[r2SCAN+rVV10] α-cristobalite SiO₂(101) with single silanols (one OH per surface Si) at 4.9 per nm², reaction O-Hf(NEtMe)3* → O-HfH(NEtMe)2* + MeN=CHMe (β-hydride elimination; following O-H* + Hf(NEtMe)4 → O-Hf(NEtMe)3* + HNEtMe; the grafted Hf is bonded to one O and one OH of the surface), 1.63 nm² simulation cell (remark: the saddle may be that of another motion): ZPVE correction to the activation barrier = -0.14 eV
[r2SCAN+rVV10] Ge(110)-H surface, reaction SiCl2(g) + H* → SiHCl2* (insertion in a surface bond) at a surface Ge atom, 1.36 nm² simulation cell: zero-point vibrational energy (ZPVE) correction to the barrier height, measured from the adsorbed state = -0.01 eV, ΔE_ZPE of the TS with respect to the separated reactants = 0.00 eV, change in zero-point energy on adsorption, before reaction = 0.01 eV, ZPE correction to the reaction energy, separated reactants → product = 0.08 eV